Relaxed structures from a DFT study of these cases:
- an O vacancy with added N near the interface of Al2O3 on Ga-terminated GaAs(001)
- an O vacancy near the interface of Al2O3 on Ga-terminated GaAs(001)

They can include metastable forms and reference structures, such as a clean host or a free molecule. Learned potentials proposed many of the starting structures, and made any amorphous part.

A periodic cell (Al56As48Ga56H2NO94, net moment 1 μB), relaxed in HSE06:
257
Lattice="11.3358 0 0 0 11.3358 0 -0.0466 0.1965 31.2178" pbc="T T T"
O 1.742 4.089 0.25
Ga 8.672 8.704 0.158
Ga 2.57 8.827 0.223
Ga 8.168 2.749 0.255
Ga 5.807 5.503 0.333
Ga 0.137 11.258 0.321
Ga 5.268 0.472 0.482
Ga 2.871 2.905 0.977
As 9.827 4.289 1.381
As 1.269 7.148 1.468
As 7.085 7.262 1.489
As 4.114 10.046 1.698
As 9.908 10.049 1.744
As 1.354 1.327 1.92
As 6.976 1.453 1.869
As 4.384 4.434 1.96
Ga 8.48 5.731 2.916
Ga 11.235 2.961 2.986
Ga 2.706 5.837 3.03
Ga 5.627 8.598 2.997
Ga 11.313 8.522 3.051
Ga 8.463 0.036 3.193
Ga 5.719 2.954 3.331
Ga 2.806 11.336 3.296
As 1.352 4.334 4.445
As 9.875 7.106 4.445
As 9.871 1.547 4.5
As 4.189 7.209 4.453
As 7.022 9.941 4.528
As 4.229 1.49 4.613
As 7.162 4.417 4.565
As 1.348 9.904 4.581
Ga 11.286 0.082 5.904
Ga 2.764 2.929 5.933
Ga 11.298 5.731 5.902
Ga 5.619 5.786 5.886
Ga 8.472 8.517 5.906
Ga 5.654 0.057 5.982
Ga 8.504 2.933 5.969
Ga 2.817 8.554 5.968
As 1.372 1.474 7.347
As 4.228 4.341 7.314
As 1.393 7.127 7.349
As 9.889 9.972 7.31
As 7.08 1.498 7.359
As 9.918 4.325 7.374
As 7.042 7.144 7.355
As 4.225 9.975 7.375
Ga 8.501 0.056 8.745
Ga -0.011 8.577 8.748
Ga 5.635 2.914 8.75
Ga 11.304 2.884 8.778
Ga 2.828 5.732 8.762
Ga 8.465 5.717 8.768
Ga 5.649 8.57 8.786
Ga 2.8 11.388 8.771
As 1.419 4.291 10.146
As 9.902 7.148 10.146
As 4.244 1.46 10.157
As 9.898 1.452 10.2
As 7.057 4.3 10.205
As 4.224 7.161 10.201
As 1.399 9.973 10.218
As 7.097 9.986 10.163
Ga 0.009 5.728 11.526
Ga 2.801 2.848 11.551
Ga 8.449 2.833 11.622
Ga 5.656 5.758 11.609
Ga 8.51 8.567 11.573
Ga -0.01 11.4 11.645
Ga 5.691 11.398 11.575
Ga 2.82 8.557 11.666
As 4.197 4.281 12.917
As 9.957 4.272 12.907
As 1.362 7.1 13.032
As 7.095 7.201 13.007
As 9.911 9.949 13.039
As 4.31 10.006 13.021
As 7.045 1.421 13.099
As 1.426 1.48 13.056
Ga 8.592 5.729 14.258
Ga 2.949 0.116 14.445
Ga -0.008 2.943 14.436
Ga 5.541 2.909 14.395
Ga 2.753 5.581 14.376
Ga -0.01 8.553 14.483
Ga 5.724 8.636 14.502
Ga 8.473 11.271 14.512
As 7.11 4.354 15.561
As 4.294 6.978 15.612
As 9.965 1.413 15.8
As 9.865 7.07 15.843
As 1.652 9.854 15.783
As 4.144 1.642 15.986
As 1.336 4.327 15.963
As 7.133 9.921 16.121
Ga 8.297 2.79 16.901
Ga 0.332 0.132 17.001
Ga 5.774 5.711 17.053
Ga 5.809 0.363 17.228
Ga 3.034 8.101 17.271
Ga 0.182 6.063 17.373
Ga 8.262 7.973 17.46
Ga 2.404 2.772 17.584
O 7.009 1.739 17.886
N 1.276 7.619 17.882
H 5.014 4.706 17.983
O 6.63 7.137 17.963
O 1.344 1.289 18.182
O 8.708 3.659 18.45
O 11.249 10.47 18.494
O 4.295 8.433 18.601
O 4.717 11.217 18.677
O 11.255 5.071 18.919
O 9.365 7.858 18.89
O 2.823 3.914 19.004
Al 0.726 8.985 19.036
Al 7.521 2.433 19.502
O 2.141 10.043 19.498
Al 1.055 0.17 19.639
Al 5.793 7.617 19.557
Al 10.003 3.887 19.686
Al 3.907 9.751 19.765
Al 5.181 0.764 20.093
O 6.37 3.793 20.071
Al 4.361 4.068 20.091
Al 1.347 4.755 20.125
O 4.846 6.044 20.177
O 6.888 0.745 20.307
O 9.091 2.329 20.347
O 1.818 6.621 20.292
O 0.303 3.171 20.357
O 6.058 9.31 20.448
O 7.273 6.912 20.462
Al 8.846 7.691 20.539
O 0.053 8.629 20.638
O 4.346 2.232 20.678
Al 7.216 5.198 20.825
O 10.878 11.342 20.818
O 9.021 4.922 20.87
Al 3.42 6.682 21.041
O 1.828 1.011 21.057
O 3.831 8.424 21.113
O 8.732 9.374 21.113
Al 7.323 10.498 21.203
O 4.233 11.015 21.168
O 3.035 4.672 21.288
Al 9.704 1.163 21.399
Al 0.501 7.066 21.448
Al 10.4 9.808 21.559
Al 0.861 2.305 21.744
O 0.289 5.272 21.678
Al 3.391 1.197 21.81
O 9.9 7.147 22.022
O 8.525 0.262 22.235
Al 5.005 9.273 22.211
Al 9.962 5.274 22.403
O 6.709 5.201 22.532
O 10.728 1.895 22.66
O 6.446 10.33 22.842
O 2.114 2.821 22.887
O 3.507 6.574 22.914
O 1.022 7.671 23.048
O 6.001 7.882 23.04
Al 2.925 4.536 23.063
O 6.641 2.128 23.274
O 8.985 3.881 23.334
Al 5.356 6.199 23.336
O 10.726 9.704 23.314
O 3.961 0.877 23.449
Al 7.198 3.808 23.523
O 4.578 4.407 23.636
O 3.687 9.424 23.563
Al 7.628 0.365 23.762
Al 10.621 7.648 23.831
Al 2.613 7.946 23.804
Al 9.805 2.497 24.042
O 10.592 5.85 24.031
Al 7.102 8.887 24.079
O 1.466 0.707 24.283
Al 5.304 1.636 24.284
Al 3.052 10.912 24.436
Al 0.354 10.683 24.459
Al 1.508 2.606 24.645
O 1.976 4.502 24.6
O 8.21 10.211 24.58
O 8.758 7.836 24.675
O 8.729 1.413 24.85
O 11.13 3.114 24.992
O 1.74 9.7 24.995
O 5.277 6.302 25.087
O 6.392 0.517 25.214
O 6.783 4.223 25.169
Al 4.976 4.475 25.416
Al 10.873 4.843 25.405
O 4.64 2.666 25.518
O 2.313 7.217 25.491
Al 9.454 9.402 25.5
O 10.995 8.189 25.577
O 6.087 8.971 25.62
O 10.59 10.791 25.821
O 3.963 11.407 25.918
Al 2.229 5.503 26.052
Al 1.308 8.493 26.23
O 9.382 5.149 26.334
Al 5.842 7.35 26.343
Al 7.768 1.166 26.423
O 2.005 2.316 26.39
Al 5.627 10.54 26.362
Al 8.954 7.115 26.499
Al 3.677 1.733 26.6
Al 7.59 4.59 26.714
O 3.738 4.891 26.661
O 0.604 5.273 26.762
O 7.33 6.521 26.809
O 7.908 2.797 27.043
O 8.862 8.924 27.098
O 4.609 7.253 27.595
Al 10.521 11.094 27.55
O 6.664 11.504 27.609
O 2.071 9.041 27.747
O 9.056 0.691 27.798
Al 0.844 2.307 27.79
O 6.039 4.548 27.802
O 4.809 9.859 27.836
O 0.677 0.565 28.027
O 10.663 3.174 28
O 9.928 6.93 27.998
Al 10.396 5.192 28.094
O 4.337 1.686 28.209
Al 4.502 5.559 28.272
Al 9.001 2.674 28.426
Al 3.728 8.56 28.379
O 10.997 9.709 28.506
O 8.616 4.528 28.742
Al 9.648 8.559 28.761
Al 4.827 11.329 28.763
Al 1.411 10.367 28.914
O 1.853 2.844 29.126
O 3.027 5.391 29.122
Al 7.689 11.464 29.207
Al 6.944 4.871 29.288
O 3.013 11.303 29.283
Al 3.13 1.724 29.53
O 0.094 5.353 29.584
O 5.68 6.039 29.742
O 8.418 9.851 29.715
Al 1.709 4.584 29.795
O 8.287 1.858 29.873
O 3.501 8.493 30.053
O 6.006 11.459 30.074
H 10.769 0.976 30.416
O 9.787 7.735 30.467
O 1.173 10.15 30.698
O 6.914 4.234 30.921
O 3.94 1.969 31.049
Ga 10.857 6.269 31.134

A periodic cell (Al56As48Ga56H2NO94, net moment 1 μB), relaxed in HSE06:
257
Lattice="11.3358 0 0 0 11.3358 0 -0.0466 0.1965 31.2178" pbc="T T T"
Ga 8.666 8.691 0.149
O 1.733 4.083 0.239
Ga 2.568 8.819 0.226
Ga 8.16 2.743 0.253
Ga 5.798 5.496 0.314
Ga 0.13 11.252 0.309
Ga 5.262 0.467 0.486
Ga 2.856 2.9 0.976
As 9.809 4.291 1.379
As 1.25 7.149 1.466
As 7.061 7.264 1.477
As 4.096 10.051 1.702
As 9.888 10.054 1.733
As 1.328 1.332 1.915
As 6.958 1.462 1.871
As 4.365 4.442 1.948
Ga 8.452 5.739 2.907
Ga 11.21 2.966 2.985
Ga 2.684 5.842 3.027
Ga 11.284 8.528 3.045
Ga 5.603 8.6 2.995
Ga 8.441 0.04 3.188
Ga 5.691 2.965 3.327
Ga 2.776 11.343 3.293
As 1.318 4.348 4.441
As 9.836 7.121 4.439
As 9.836 1.56 4.499
As 4.151 7.225 4.454
As 6.987 9.955 4.523
As 4.192 1.507 4.607
As 7.126 4.435 4.561
As 1.308 9.919 4.575
Ga 11.246 0.096 5.903
Ga 2.724 2.945 5.93
Ga 11.255 5.746 5.896
Ga 5.577 5.801 5.885
Ga 8.429 8.53 5.903
Ga 5.612 0.072 5.976
Ga 8.462 2.95 5.966
Ga 2.769 8.573 5.968
As 1.324 1.498 7.344
As 4.175 4.367 7.313
As 1.333 7.153 7.346
As 9.836 9.994 7.307
As 7.026 1.524 7.354
As 9.867 4.35 7.371
As 6.989 7.169 7.354
As 4.17 10.006 7.373
Ga 8.443 0.08 8.737
Ga 5.58 2.942 8.749
Ga 2.749 0.09 8.779
Ga 11.249 2.906 8.774
Ga 8.41 5.743 8.767
Ga 2.765 5.76 8.755
Ga 5.581 8.592 8.78
Ga 11.259 8.599 8.754
As 1.345 4.331 10.141
As 7.014 10.027 10.147
As 4.175 1.519 10.172
As 9.835 1.478 10.193
As 6.996 4.333 10.203
As 4.149 7.19 10.197
As 9.821 7.185 10.159
As 1.339 10.001 10.209
Ga 11.269 5.759 11.53
Ga 5.62 0.104 11.571
Ga 11.265 0.089 11.633
Ga 2.735 2.928 11.571
Ga 8.387 2.864 11.615
Ga 5.579 5.785 11.603
Ga 8.394 8.603 11.571
Ga 2.742 8.588 11.671
As 9.871 4.31 12.914
As 1.347 1.533 13.039
As 4.121 4.362 12.964
As 1.293 7.117 13.036
As 6.96 7.251 13.014
As 4.241 10.043 13.01
As 9.822 9.981 13.008
As 6.972 1.468 13.094
Ga 8.441 5.753 14.227
Ga 2.881 0.158 14.415
Ga 5.454 2.941 14.402
Ga 11.272 2.998 14.437
Ga 11.166 8.508 14.445
Ga 2.757 5.734 14.471
Ga 8.421 11.327 14.484
Ga 5.557 8.642 14.558
As 6.934 4.458 15.577
As 1.395 9.991 15.62
As 9.856 1.51 15.793
As 9.79 6.975 15.824
As 3.973 7.31 15.87
As 4.106 1.621 15.994
As 1.353 4.312 15.954
As 7.091 9.959 16.068
Ga 8.197 2.918 16.892
Ga 0.203 0.215 17.013
Ga 5.579 5.897 17.034
Ga 5.827 0.392 17.227
Ga 0.236 6.021 17.337
Ga 8.201 8.019 17.334
Ga 2.391 2.732 17.604
N 0.903 7.724 17.796
O 6.991 1.782 17.89
H 4.959 4.852 18.032
O 6.665 7.17 17.968
Ga 2.62 8.356 18.001
O 1.327 1.227 18.185
O 8.71 3.682 18.463
O 11.189 10.451 18.472
O 4.348 8.33 18.726
O 4.838 11.212 18.71
Al 11.081 8.72 18.778
O 11.281 5.041 18.91
O 9.386 8.066 18.854
O 2.853 3.879 19.011
O 2.388 9.973 19.237
Al 7.57 2.434 19.499
Al 5.858 7.59 19.585
Al 1.166 11.278 19.564
Al 10.051 3.867 19.677
Al 4.103 9.751 19.821
Al 5.239 0.798 20.118
O 6.402 3.775 20.078
Al 4.4 4.042 20.106
Al 1.39 4.747 20.123
O 6.947 0.756 20.326
O 9.164 2.289 20.3
O 4.96 6.039 20.277
O 1.931 6.609 20.281
O 0.363 3.164 20.373
O 7.377 6.9 20.416
O 6.084 9.301 20.457
Al 8.903 7.711 20.582
O 11.295 8.589 20.575
O 4.375 2.232 20.706
Al 7.25 5.187 20.819
O 10.935 11.28 20.816
O 9.061 4.893 20.865
O 1.892 0.878 21.005
Al 3.499 6.686 21.078
O 8.747 9.381 21.131
O 3.855 8.443 21.207
Al 7.346 10.509 21.223
O 4.321 11.026 21.2
O 3.094 4.652 21.291
Al 9.76 1.123 21.366
Al 0.603 7.089 21.388
O 0.319 5.321 21.625
Al 10.419 9.797 21.6
Al 0.92 2.188 21.677
Al 3.417 1.182 21.835
O 9.887 7.141 22.059
O 8.58 0.253 22.241
Al 5.048 9.26 22.284
Al 10.01 5.272 22.382
O 6.775 5.195 22.536
O 10.787 1.845 22.633
O 2.186 2.727 22.826
O 3.567 6.545 22.938
O 6.492 10.321 22.859
Al 3.002 4.468 23.045
O 1.076 7.691 23.001
O 6.063 7.863 23.057
O 6.691 2.108 23.281
O 9.042 3.855 23.324
Al 5.413 6.174 23.343
O 10.762 9.675 23.335
O 4.004 0.85 23.475
Al 7.253 3.791 23.522
O 4.648 4.368 23.637
O 3.75 9.402 23.629
Al 7.678 0.343 23.771
Al 10.672 7.62 23.815
Al 2.665 7.92 23.796
Al 9.854 2.455 24.008
O 10.661 5.824 24.016
Al 7.163 8.851 24.108
O 1.504 0.676 24.281
Al 5.354 1.616 24.292
Al 0.394 10.657 24.477
Al 3.096 10.892 24.468
Al 1.548 2.561 24.614
O 2.036 4.43 24.557
O 8.264 10.186 24.581
O 8.783 7.805 24.693
O 8.777 1.391 24.85
O 11.172 3.079 24.965
O 1.778 9.681 25.013
O 5.324 6.277 25.095
O 6.439 0.49 25.221
O 6.837 4.21 25.166
Al 5.03 4.451 25.426
Al 10.885 4.802 25.388
O 4.699 2.643 25.533
O 2.33 7.177 25.467
Al 9.503 9.373 25.504
O 11.035 8.165 25.564
O 6.134 8.95 25.638
O 10.627 10.768 25.83
O 4.003 11.392 25.946
Al 2.253 5.455 26.008
Al 1.345 8.457 26.227
O 9.408 5.129 26.324
Al 7.804 1.145 26.424
O 2.038 2.291 26.375
Al 5.872 7.328 26.355
Al 5.663 10.518 26.379
Al 8.977 7.094 26.501
Al 3.715 1.725 26.607
O 3.759 4.866 26.643
Al 7.625 4.567 26.722
O 0.636 5.226 26.729
O 7.358 6.502 26.834
O 7.929 2.773 27.042
O 8.897 8.904 27.099
O 4.619 7.234 27.587
Al 10.543 11.077 27.558
O 6.689 11.49 27.618
O 2.094 9.014 27.748
O 9.082 0.677 27.802
Al 0.867 2.291 27.77
O 6.048 4.527 27.782
O 4.84 9.835 27.852
O 0.701 0.55 28.022
O 10.681 3.157 27.988
O 9.966 6.91 27.988
Al 10.417 5.168 28.08
O 4.357 1.675 28.223
Al 4.507 5.538 28.255
Al 9.021 2.651 28.425
Al 3.75 8.539 28.388
O 11.019 9.692 28.513
O 8.622 4.513 28.722
Al 9.671 8.538 28.76
Al 4.84 11.314 28.769
Al 1.431 10.349 28.913
O 1.865 2.829 29.114
O 3.037 5.37 29.111
Al 7.7 11.452 29.216
Al 6.949 4.859 29.272
O 3.03 11.286 29.28
Al 3.138 1.709 29.53
O 0.102 5.335 29.573
O 5.684 6.026 29.722
O 8.428 9.84 29.709
Al 1.717 4.568 29.784
O 8.297 1.846 29.875
O 3.506 8.476 30.061
O 6.015 11.449 30.084
H 10.77 0.961 30.394
O 9.783 7.716 30.46
O 1.181 10.149 30.698
O 6.911 4.227 30.906
O 3.93 1.959 31.056
Ga 10.859 6.25 31.126

A periodic cell (Al56As48Ga56H2NO94, charge -1), relaxed in HSE06:
257
Lattice="11.3358 0 0 0 11.3358 0 -0.0466 0.1965 31.2178" pbc="T T T"
Ga 8.667 8.704 0.149
Ga 8.163 2.755 0.249
Ga 2.57 8.832 0.224
O 1.707 4.068 0.256
Ga 5.807 5.503 0.31
Ga 0.134 11.26 0.312
Ga 5.266 0.476 0.487
Ga 2.856 2.903 0.983
As 9.815 4.3 1.375
As 1.258 7.157 1.465
As 7.069 7.269 1.478
As 4.104 10.056 1.701
As 9.895 10.059 1.735
As 1.335 1.33 1.924
As 6.965 1.471 1.87
As 4.371 4.448 1.941
Ga 8.462 5.744 2.909
Ga 11.218 2.972 2.983
Ga 2.693 5.848 3.025
Ga 11.296 8.534 3.047
Ga 5.613 8.605 2.995
Ga 8.449 0.048 3.189
Ga 5.698 2.973 3.326
Ga 2.789 11.344 3.299
As 1.331 4.351 4.438
As 9.85 7.123 4.438
As 9.848 1.565 4.498
As 4.166 7.226 4.451
As 7.001 9.958 4.522
As 4.205 1.51 4.607
As 7.138 4.438 4.56
As 1.323 9.92 4.579
Ga 11.26 0.099 5.906
Ga 2.736 2.946 5.933
Ga 11.27 5.748 5.897
Ga 5.593 5.804 5.889
Ga 8.446 8.534 5.905
Ga 5.627 0.074 5.978
Ga 8.475 2.952 5.968
Ga 2.789 8.572 5.97
As 1.34 1.498 7.345
As 4.192 4.366 7.31
As 1.351 7.153 7.341
As 9.855 9.994 7.308
As 7.044 1.521 7.352
As 9.886 4.349 7.369
As 7.011 7.17 7.353
As 4.194 10 7.372
Ga 8.461 0.08 8.743
Ga 5.596 2.938 8.75
Ga 2.765 0.077 8.777
Ga 11.267 2.908 8.781
Ga 8.433 5.744 8.771
Ga 2.783 5.762 8.755
Ga 5.614 8.595 8.791
Ga 11.284 8.6 8.757
As 1.368 4.337 10.138
As 4.197 1.499 10.157
As 9.854 1.476 10.191
As 7.016 4.329 10.194
As 4.174 7.189 10.188
As 9.853 7.181 10.158
As 1.361 9.995 10.214
As 7.054 10.02 10.164
Ga 2.748 2.902 11.547
Ga 11.3 5.766 11.548
Ga 5.641 0.094 11.579
Ga 11.278 0.084 11.641
Ga 8.406 2.863 11.618
Ga 5.601 5.783 11.597
Ga 8.455 8.602 11.597
Ga 2.778 8.581 11.679
As 4.153 4.319 12.922
As 9.89 4.311 12.91
As 1.362 1.539 13.018
As 6.991 7.243 12.999
As 9.885 9.966 13.045
As 4.249 10.054 13.017
As 6.991 1.467 13.09
As 1.327 7.125 13.05
Ga 8.476 5.759 14.234
Ga 2.836 0.156 14.417
Ga 5.478 2.943 14.415
Ga 11.267 2.971 14.435
Ga 2.752 5.636 14.415
Ga -0.015 8.595 14.534
Ga 5.611 8.658 14.532
Ga 8.441 11.324 14.479
As 7.009 4.414 15.589
As 4.135 7.113 15.734
As 9.888 1.466 15.804
As 9.834 7.018 15.781
As 1.642 9.929 15.789
As 4.095 1.629 15.974
As 1.341 4.292 15.951
As 7.112 9.962 16.063
Ga 8.192 2.819 16.91
Ga 0.254 0.139 16.979
Ga 5.7 5.853 17.062
Ga 5.759 0.346 17.216
Ga 0.193 6.016 17.313
Ga 8.299 8.046 17.349
Ga 2.753 8.145 17.48
Ga 2.352 2.691 17.601
N 1.012 7.604 17.84
O 6.937 1.73 17.897
O 6.681 7.27 17.909
H 4.995 4.905 18.094
O 1.265 1.246 18.191
O 11.099 10.463 18.446
O 8.59 3.652 18.478
O 4.719 11.114 18.643
O 4.234 8.341 18.681
O 9.525 8.072 18.81
Al 11.289 8.734 18.781
O 11.166 4.992 18.855
O 2.787 3.775 19.086
Al 7.467 2.407 19.521
Al 5.917 7.715 19.549
O 2.096 10.004 19.459
Al 1.025 11.361 19.605
Al 9.905 3.873 19.698
Al 3.727 9.602 19.837
Al 1.227 4.72 20.028
Al 5.206 0.543 20.087
Al 4.36 3.728 20.128
O 6.269 3.741 20.093
O 6.901 0.678 20.319
O 9.062 2.286 20.332
O 5.199 6.217 20.333
O 1.981 6.423 20.339
O 7.481 6.981 20.314
O 0.264 3.149 20.371
Al 9.012 7.729 20.53
O 6.106 9.293 20.515
O 11.298 8.521 20.6
O 4.358 2.007 20.659
Al 7.019 5.327 20.763
O 10.882 11.294 20.816
O 8.935 4.908 20.861
Al 3.606 6.554 21.049
O 1.816 0.938 21.055
O 8.789 9.393 21.106
O 3.776 8.357 21.221
Al 7.371 10.476 21.247
O 4.222 10.865 21.204
O 3.44 4.618 21.349
Al 9.719 1.138 21.383
Al 0.667 7.044 21.394
O 0.228 5.308 21.577
Al 10.449 9.782 21.59
Al 0.882 2.262 21.719
Al 3.382 1.04 21.802
O 9.846 7.155 22.097
Al 5.023 9.249 22.218
O 8.549 0.259 22.257
Al 9.913 5.298 22.357
O 6.73 5.237 22.532
O 10.745 1.863 22.65
O 2.129 2.835 22.845
O 6.472 10.32 22.871
O 3.576 6.489 22.966
O 1.082 7.665 23.008
Al 3.076 4.478 23.077
O 6.024 7.875 23.081
O 6.669 2.13 23.279
O 9.001 3.881 23.329
O 10.774 9.692 23.33
Al 5.413 6.184 23.389
O 3.985 0.86 23.457
Al 7.209 3.826 23.504
O 3.72 9.403 23.615
O 4.69 4.336 23.736
Al 7.649 0.362 23.775
Al 10.659 7.614 23.796
Al 2.687 7.893 23.758
Al 9.822 2.494 24.019
O 10.646 5.823 24.001
Al 7.124 8.883 24.102
O 1.496 0.718 24.267
Al 5.326 1.656 24.282
Al 0.383 10.7 24.469
Al 3.08 10.895 24.466
Al 1.536 2.609 24.613
O 2.055 4.468 24.583
O 8.242 10.206 24.59
O 8.767 7.823 24.707
O 8.755 1.414 24.858
O 11.157 3.106 24.972
O 1.755 9.738 25.04
O 5.33 6.287 25.142
O 6.412 0.514 25.219
O 6.863 4.23 25.178
Al 10.897 4.831 25.381
Al 5.06 4.455 25.506
O 2.343 7.209 25.463
Al 9.493 9.389 25.488
O 4.717 2.642 25.584
O 11.027 8.169 25.556
O 6.123 8.97 25.654
O 10.61 10.789 25.822
O 3.984 11.399 25.945
Al 2.264 5.491 26.016
Al 1.341 8.482 26.208
O 9.425 5.152 26.333
Al 7.785 1.17 26.419
O 2.029 2.308 26.378
Al 5.884 7.351 26.382
Al 5.647 10.541 26.372
Al 8.99 7.121 26.498
Al 3.697 1.725 26.615
Al 7.651 4.591 26.722
O 3.749 4.886 26.688
O 0.641 5.257 26.736
O 7.375 6.527 26.864
O 7.928 2.792 27.055
O 8.909 8.934 27.103
Al 10.531 11.086 27.549
O 6.676 0.176 27.62
O 4.62 7.254 27.609
O 2.083 9.025 27.748
O 9.073 0.689 27.808
Al 0.863 2.303 27.768
O 6.047 4.55 27.771
O 4.832 9.856 27.854
O 0.691 0.562 28.02
O 10.684 3.174 27.994
O 9.976 6.933 27.992
Al 10.435 5.193 28.069
O 4.346 1.686 28.231
Al 4.506 5.559 28.278
Al 9.026 2.667 28.427
Al 3.74 8.563 28.386
O 11.015 9.715 28.523
O 8.629 4.531 28.723
Al 9.674 8.556 28.758
Al 4.844 11.332 28.769
Al 1.422 10.362 28.909
O 1.859 2.836 29.121
O 3.072 5.361 29.187
Al 7.704 11.468 29.207
Al 6.956 4.876 29.261
O 3.024 11.293 29.285
Al 3.13 1.715 29.536
O 0.115 5.353 29.573
O 5.706 6.05 29.723
O 8.425 9.854 29.714
Al 1.719 4.568 29.802
O 8.305 1.861 29.879
O 3.506 8.486 30.062
O 6.018 11.464 30.086
H 10.777 0.98 30.405
O 9.787 7.731 30.463
O 1.18 10.158 30.699
O 6.911 4.232 30.895
O 3.927 1.964 31.061
Ga 10.862 6.264 31.122
